Simulation summary

| crystal | space group | case | observed | functional | remark | result |
|---|---|---|---|---|---|---|
| Mg5In(10-10) | P-62m | thickness t = 14.4 Å | - | PBEsol | doubtful | density of electronic states g(E) within roughly 0.2 eV on either side of the Fermi level 0.484 states/eV per atom |
| 1T-TaS2 | - | freestanding sheet, number of layers: 4 | - | LDA+SOC | - | density of electronic states g(E) within roughly 0.2 eV on either side of the Fermi level 0.494 states/eV per atom |
| β-Si3N4(0001) | P6_3/m | thickness t = 7.3 Å | - | PBE0@PBE | - | VBM depth below vacuum 7.1 eV |
| face-centered cubic La | - | - | a = 5.296 Å (β, fcc), density 6.15 g/cm³ (fcc, 293 K) | PBEsol | - | lattice parameter a 5.111 angstrom; density ρ 6.910 g/cm³; average nearest-neighbour interatomic distance 3.614 angstrom; shortest interatomic distance 3.614 angstrom |